[r²SCAN] NiMnO(PO4) (space group C2/c): average volume per atom = 11 Å³/atom